LiHTe (space group P21/m); GGA-PBEsol; mean bond length between the Li site and its 10 nearest neighbours: 2.998 Å